First-principles data

KSCN (space group Pbcm) was studied in DFT-r2SCAN, where its distance to the next valence band equals 0.00 eV.